First-principles data

trigonal ScCu2InO4 (scandium copper indium oxide) (P-3m1)
functional: r2SCAN+D3(BJ)
lowest q = 0 optical phonon frequency ν_opt (minus sign if imaginary): 44.24 cm^-1

21R-SiC (R3m)
functional: RPBE
remark: doubtful: it includes the strain energy of another functional's geometry
total energy with respect to the P63mc structure: -0.06 meV/atom